Calculated properties

r2SCAN+rVV10 gives the neutral Ga vacancy (9-fold site) in orthorhombic Lu5Ga3O (Fmmm) (36-atom cell, from the pure elements) a formation energy of 2.9 eV.
PBEsol gives a neutral Ga vacancy (next to 2 As and 2 P) in InGa2PAs2 (Cm) (36-atom cell, from the pure elements) a formation energy of 3.5 eV.
PBEsol predicts that neutral H in an interstitial position in tetragonal ordered PbSe0.75Te0.25 (I4/mmm) (40-atom cell, from the pure elements) (remark: doubtful) has a formation energy of 0.7 eV.
vdW-DF3-opt1 predicts that the neutral Ir vacancy in tetragonal Ru2IrCuAl4 (P4/mmm) (32-atom cell, from the pure elements) (remark: doubtful: it includes the strain energy of another functional's geometry) has a formation energy of 2.0 eV.
HSE06 predicts that the neutral La vacancy in orthorhombic CsLaCdTe3 (Cmcm) (36-atom cell, from the pure elements) (remark: doubtful: it includes the strain energy of another functional's geometry) has a formation energy of 7.2 eV.
N12 predicts that the neutral N vacancy (site 3 of 4) in orthorhombic ordered Sc0.625In0.375N (Pmmm) (32-atom cell, from the pure elements) (remark: doubtful: it includes the strain energy of another functional's geometry) has a formation energy of 2.0 eV.
r²SCAN gives the neutral In vacancy (site 1 of 2) in monoclinic ordered Sc0.125In0.375Al0.5N (C2) (32-atom cell, from the pure elements) (remark: doubtful: the cell, or its vacuum, may be too small for this result) a formation energy of 5.5 eV.
PBEsol+D3 gives the neutral Ga vacancy (next to 3 As and 1 P) in trigonal ordered Ga0.75Al0.25P0.25As0.75 (P3m1) (32-atom cell, from the pure elements) (remark: doubtful: it includes the strain energy of another functional's geometry) a formation energy of 3.5 eV.
MACE-MPA-0 (machine-learned potential) gives the neutral Mn vacancy (12-fold site) in tetragonal LaMn12 (I4/mmm) (26-atom cell, Mn-rich) a formation energy of 1.4 eV.
PBEsol predicts that the neutral Ge vacancy in monoclinic ordered MgSn0.5Ge0.5N2 (Pc) (32-atom cell, from the pure elements) has a formation energy of 9.9 eV.
r²SCAN predicts that a neutral Ta-on-Ir antisite defect in tetragonal Hf2TaIr (P4/mmm) (32-atom cell, from the pure elements) has a formation energy of 2.8 eV.
r²SCAN gives the neutral Si vacancy (site 8 of 8) in monoclinic Si2CGe (Cm) (48-atom cell, from the pure elements) a formation energy of 0.1 eV.
LDA predicts that a neutral Zn-on-Ga antisite defect in rhombohedral Zn3Ga3Al (R-3) (28-atom cell, from the pure elements) (remark: doubtful: it includes the strain energy of another functional's geometry) has a formation energy of 0.1 eV.
LDA gives the neutral Ca vacancy in tetragonal ordered Cs0.5Rb0.5CaBi (P4mm) (24-atom cell, from the pure elements) (remark: doubtful: it includes the strain energy of another functional's geometry) a formation energy of 3.7 eV.
rev-vdW-DF2 predicts that the neutral Ga vacancy (site 1 of 4) in monoclinic Ga2AlNP2 (Cm) (36-atom cell, from the pure elements) (remark: doubtful: it includes the strain energy of another functional's geometry) has a formation energy of 1.0 eV.
PBEsol predicts that a neutral Mg-on-Sn antisite defect in orthorhombic MgZnSnO4 (Imma) (28-atom cell, from the pure elements) (remark: doubtful) has a formation energy of 1.2 eV.